According to HSE06, the B-O pair (B_C–O_C) in C (carbon) in Fd-3m (charge -2, spin 1/2, about C1 symmetry, nucleus: C with 3 C at 1.45 to 1.47 Å, 2.95 Å from the atom with the most spin) has an isotropic ¹³C hyperfine coupling constant of 48.7 MHz, a ¹³C anisotropic hyperfine parameter b (A∥ = a + 2b) of 13.9 MHz, a net unpaired spin inside the atomic Voronoi polyhedron of 0.113 electrons, a net s-electron spin within the atom's projector augmented-wave sphere of 0.009 electrons and a p-orbital spin population in the atom's PAW sphere of 0.073 electrons.
At the PBEsol on HSE06 geometries level, the Cl-Mg pair (Cl_C–Mg_Si) in 4H-silicon carbide (4H polytype, charge 0, spin 1/2, on the hexagonal site of C and the quasi-cubic site of Si, about C1 symmetry, nucleus: C with 4 Si at 1.83 to 1.90 Å, 1.83 Å from the atom with the most spin, the higher in isotropic coupling's size of 2 such) shows an isotropic ¹³C hyperfine coupling constant of 27.2 MHz, a ¹³C anisotropic hyperfine parameter b (A∥ = a + 2b) of 1.88 MHz and a net unpaired spin inside the atomic Voronoi polyhedron of 0.030 electrons.